Calculated properties

r2SCAN meta-GGA gives GdIr<sub>2</sub>GeSi (I4mm, No. 107) a volume of 17.1 A^3/atom.
r2SCAN+U predicts that DyFe15O24 (R3m, #160) has a volume of 11.1 A^3/atom.